Calculations on the recoil ejection of Cl from the surface of initially bare Mo(100), then modified (added Cl: 10.1 per nm²) (kick along the outward normal to the Cl atom, which has 2 Cl-Mo bonds to the surface and is outermost, 0.79 nm² cell at 0 K) with r²SCAN molecular dynamics (remark: this method missed its lab check on differences between elements' cohesive energies; the fragment may still share charge with the slab where its flight was stopped; from the kinematics of one elastic head-on hit from behind, so not a sputtering threshold) yield a lowest helium ion kinetic energy that can impart the threshold recoil of 10.4 eV, a lowest neon ion kinetic energy that can impart the threshold recoil of 4.10 eV, a lowest argon ion kinetic energy that can impart the threshold recoil of 3.81 eV, a lowest krypton ion kinetic energy that can impart the threshold recoil of 4.54 eV, a lowest xenon ion kinetic energy that can impart the threshold recoil of 5.66 eV and a threshold electron energy for knock-on ejection of 58.0 keV.